{"formula": "monoclinic ordered Hf₀.₅Zr₀.₅NbSe₃Te", "sg": "Pm", "xc": "PET-OMAD-S (machine-learned potential)", "remark": "doubtful: it includes the strain energy of another functional's geometry", "formation energy referenced to the Pm phases of HfNbSe₃Te and ZrNbSe₃Te [meV atom⁻¹]": 1.871}